reaction Ir(C2H4)2(Cp)* → Ir(C2H4)(Cp)* + C2H4* on Ir(211) precovered with 1.6 (Cp) per nm², A = 1.82 nm²
functional: harmonic transition-state theory on rev-vdW-DF2
remark: this method missed its lab check on clean surfaces' barriers; may be too fast, as any rise to the separated fragments isn't counted
log10 of the reaction probability per collision from the gas (300 °C, if the layer doesn't block it): 0.0

the reaction HCOOH* → CHOH* + O* on Ru(0001) precovered with 2.0 CH2CHCHCH2 per nm², 1.02 nm² cell
functional: harmonic transition-state theory on optB88-vdW//rev-vdW-DF2
remark: the same calculation in rev-vdW-DF2 missed its lab check on clean surfaces' barriers; any barrier to entering the layer is left out
log10 of the reaction probability per collision from the gas (300 °C, if the layer doesn't block it): -3.4